First-principles data

We ran PBEsol+SOC on cubic Mn2CoGa [F-43m, cubic] (+3.6% (001) biaxial strain) and found that its DOS near E_F (about ±0.2 eV) is 0.983 states/eV per atom, its maximum atom-resolved spin moment is 3.109 Bohr magnetons and its maximum absolute site-resolved orbital moment m_orb is 0.058 Bohr magnetons.
We ran PBEsol on hexagonal Zn4InGaO7 [P6_3/mmc, hexagonal] (+2.4% (0001) biaxial strain) (remark: doubtful) and found that its static dielectric constant ε_0 is 12.
When tetragonal SnGe6Si [I-4, tetragonal] is calculated with r²SCAN, the lowest zone-centre optic mode frequency (negative when imaginary) is 77.86 1/cm.
We ran LDA (VWN) on tetragonal Ta3Nb5Mo4 [I4/mmm, tetragonal] and found that its DOS near E_F (about ±0.4 eV) is 0.963 states/eV per atom.
We ran r²SCAN on trigonal TaPd2P2 [P-3m1, trigonal] and found that its theoretical density is 9.638 g/cm³, its mean NN distance is 2.399 Å, its unit cell dimension a is 3.887 Å, its c is 6.001 Å and its average nearest-neighbor distance at the 6-coordinate Ta site is 2.644 Å.
We ran LDA on cubic ZrRhPdAl [F-43m, cubic] and found that its cell volume per atom is 15 Å³/atom.
We ran r²SCAN on Li2Sr2PAs [P-6m2] and found that its cell volume per atom is 23 Å³/atom.
When AgAuIn2Bi2 [F222] is calculated with r²SCAN, the lowest zone-centre optic mode frequency (negative when imaginary) is 23.31 1/cm.
We ran PBEsol on trigonal Na2SnF6 [P-31m, trigonal] and found that its cell volume per atom is 14 Å³/atom.
When orthorhombic ZnGeN2 [Pna2_1, orthorhombic] (+0.75% (001) biaxial strain) is calculated with PBEsol, the elastic strain energy is 1.548 meV/atom and the mean biaxial stress (tension positive) is 2.888 GPa.
We ran MS-PBEl on WZrC2 [P-6] (on the lattice of WTiC2) and found that its theoretical bandgap is 0.0 eV.
We ran PBEsol on orthorhombic Ag3VS2Te2 [Cmm2, orthorhombic] and found that its formation energy per atom is -0.3 eV per atom.